ScCu2Si2 in I4/mmm, #139
functional: RPBE
remark: not checked against measurements
ballistic conductance per unit area across the (001) plane: 0.375 ×10¹⁵ S/m²
ballistic conductance per unit area across the (100) plane: 0.404 ×10¹⁵ S/m²
ballistic conductance per unit area across the (110) plane: 0.393 ×10¹⁵ S/m²
ballistic conductance per unit area across the (101) plane: 0.405 ×10¹⁵ S/m²
ballistic conductance per unit area across the (111) plane: 0.391 ×10¹⁵ S/m²
ballistic conductance per area, mean over all planes: 0.397 ×10¹⁵ S/m²

Mo2Ni6P3 in Pmmn, #59, at the r2SCAN equilibrium geometry, lattice constants ordered a < c < b
functional: r2SCAN
ballistic conductance per unit area across the (111) plane: 0.383 ×10¹⁵ S/m²

CaAuCd in Pnma, #62, structure optimized with r2SCAN, axes chosen so that c > a > b
functional: r2SCAN + SOC
ballistic conductance per unit area across the (001) plane: 0.370 ×10¹⁵ S/m²
ballistic conductance per unit area across the (100) plane: 0.350 ×10¹⁵ S/m²
ballistic conductance per unit area across the (010) plane: 0.439 ×10¹⁵ S/m²
ballistic conductance per unit area across the (110) plane: 0.452 ×10¹⁵ S/m²
ballistic conductance per unit area across the (101) plane: 0.372 ×10¹⁵ S/m²
ballistic conductance per unit area across the (011) plane: 0.451 ×10¹⁵ S/m²

rock-salt ScAs in Fm-3m, r2SCAN structure
functional: r2SCAN
ballistic conductance per unit area across the (001) plane: 0.140 ×10¹⁵ S/m²
ballistic conductance per unit area across the (110) plane: 0.143 ×10¹⁵ S/m²
ballistic conductance per unit area across the (111) plane: 0.145 ×10¹⁵ S/m²

Pt2ZrIn in Fm-3m, r2SCAN structure
functional: r2SCAN + SOC
remark: the lattice has imaginary phonons at 295 K in one or more functionals
ballistic conductance per unit area across the (001) plane: 0.664 ×10¹⁵ S/m²
ballistic conductance per unit area across the (110) plane: 0.727 ×10¹⁵ S/m²
ballistic conductance per unit area across the (111) plane: 0.778 ×10¹⁵ S/m²

LaRhAs in I41md, r2SCAN structure
functional: r2SCAN + SOC
ballistic conductance per unit area across the (001) plane: 0.254 ×10¹⁵ S/m²
ballistic conductance per unit area across the (100) plane: 0.334 ×10¹⁵ S/m²
ballistic conductance per unit area across the (110) plane: 0.390 ×10¹⁵ S/m²
ballistic conductance per unit area across the (101) plane: 0.340 ×10¹⁵ S/m²
ballistic conductance per unit area across the (111) plane: 0.389 ×10¹⁵ S/m²

ScGe in Cmcm, #63
functional: TASK
remark: not checked against measurements
ballistic conductance per unit area across the (001) plane: 0.773 ×10¹⁵ S/m²
ballistic conductance per unit area across the (100) plane: 0.236 ×10¹⁵ S/m²
ballistic conductance per unit area across the (010) plane: 0.310 ×10¹⁵ S/m²
ballistic conductance per unit area across the (110) plane: 0.257 ×10¹⁵ S/m²
ballistic conductance per unit area across the (101) plane: 0.574 ×10¹⁵ S/m²
ballistic conductance per unit area across the (011) plane: 0.726 ×10¹⁵ S/m²

B19 MoRh in Pmma, #51
functional: r2SCAN
remark: not checked against measurements; the lattice has imaginary phonons at 295 K in one or more functionals
ballistic conductance per unit area across the (111) plane: 1.26 ×10¹⁵ S/m²
ballistic conductance per area, mean over all planes: 1.18 ×10¹⁵ S/m²

potassium-intercalated graphite (KC8), crystal structure from r²SCAN, cell edges a, b, c in order of increasing length
functional: LAK
ballistic conductance per unit area across the (001) plane: 0.0859 ×10¹⁵ S/m²
ballistic conductance per unit area across the (100) plane: 0.454 ×10¹⁵ S/m²
ballistic conductance per unit area across the (010) plane: 0.433 ×10¹⁵ S/m²
ballistic conductance per unit area across the (110) plane: 0.433 ×10¹⁵ S/m²
ballistic conductance per unit area across the (101) plane: 0.443 ×10¹⁵ S/m²
ballistic conductance per unit area across the (011) plane: 0.404 ×10¹⁵ S/m²

B27 TiSi
functional: r2SCAN + SOC
remark: not checked against measurements
ballistic conductance per unit area across the (001) plane: 0.228 ×10¹⁵ S/m²
ballistic conductance per unit area across the (100) plane: 0.233 ×10¹⁵ S/m²
ballistic conductance per unit area across the (010) plane: 0.247 ×10¹⁵ S/m²
ballistic conductance per unit area across the (110) plane: 0.241 ×10¹⁵ S/m²
ballistic conductance per unit area across the (101) plane: 0.236 ×10¹⁵ S/m²
ballistic conductance per unit area across the (011) plane: 0.245 ×10¹⁵ S/m²

La3Ga4Cl in I4/mcm, r2SCAN structure
functional: r2SCAN
ballistic conductance per unit area across the (001) plane: 0.229 ×10¹⁵ S/m²
ballistic conductance per unit area across the (100) plane: 0.195 ×10¹⁵ S/m²
ballistic conductance per unit area across the (110) plane: 0.185 ×10¹⁵ S/m²
ballistic conductance per unit area across the (101) plane: 0.225 ×10¹⁵ S/m²
ballistic conductance per unit area across the (111) plane: 0.212 ×10¹⁵ S/m²

L12 ScIr3
functional: HSE06
remark: not checked against measurements
ballistic conductance per unit area across the (001) plane: 1.04 ×10¹⁵ S/m²
ballistic conductance per unit area across the (110) plane: 1.02 ×10¹⁵ S/m²
ballistic conductance per unit area across the (111) plane: 1.03 ×10¹⁵ S/m²
ballistic conductance per area, mean over all planes: 1.04 ×10¹⁵ S/m²

AuPb2 in I4/mcm, r2SCAN structure
functional: r2SCAN
ballistic conductance per unit area across the (001) plane: 0.466 ×10¹⁵ S/m²
ballistic conductance per unit area across the (100) plane: 0.502 ×10¹⁵ S/m²
ballistic conductance per unit area across the (110) plane: 0.523 ×10¹⁵ S/m²
ballistic conductance per unit area across the (101) plane: 0.479 ×10¹⁵ S/m²
ballistic conductance per unit area across the (111) plane: 0.497 ×10¹⁵ S/m²

NbRu in P4/mmm, r2SCAN structure
functional: HSE06
remark: the lattice has imaginary phonons at 295 K in one or more functionals
ballistic conductance per unit area across the (001) plane: 1.42 ×10¹⁵ S/m²
ballistic conductance per unit area across the (100) plane: 1.17 ×10¹⁵ S/m²
ballistic conductance per unit area across the (110) plane: 1.18 ×10¹⁵ S/m²
ballistic conductance per unit area across the (101) plane: 1.38 ×10¹⁵ S/m²
ballistic conductance per unit area across the (111) plane: 1.35 ×10¹⁵ S/m²

CaSn in Cmcm, #63, r2SCAN-optimized geometry with lattice parameters c < a < b
functional: r2SCAN + SOC
ballistic conductance per unit area across the (111) plane: 0.258 ×10¹⁵ S/m²

Ca3Ni4Ga4 in I-43m, #217, r2SCAN-relaxed structure
functional: PBEsol
ballistic conductance per unit area across the (001) plane: 0.310 ×10¹⁵ S/m²
ballistic conductance per unit area across the (110) plane: 0.332 ×10¹⁵ S/m²
ballistic conductance per unit area across the (111) plane: 0.347 ×10¹⁵ S/m²